K2BiScTe4 (P2/m)
functional: HSE06
calculated band gap: 2.14 eV

Fr2NaAl3F12 (R-3m)
functional: r2SCAN
in-plane (ab) electron effective mass: 0.45 m_e
electron effective mass along c: 0.46 m_e